First-principles data

When ML PtSe2 atop polar ML CuGaP2Se6 (√3×√3 supercell stacked on 1×1 with a 30° rotation, lattice mismatch taken up by the polar layer, whose dipole points towards the PtSe2 on its side with Cu) is calculated with r2SCAN+rVV10 (remark: not checked against measurements), the calculated E_g is 1.34 eV.